DFT results

| formula | space group | functional | volumetric mass density [g/cm³] | energy relative to competing phases [meV atom⁻¹] | E<sub>coh</sub> per atom [eV per atom] |
|---|---|---|---|---|---|
| Na<sub>2</sub>RbBO<sub>3</sub> | #59 | r2SCAN+rVV10 | 3.07 | 73 | 4.67 |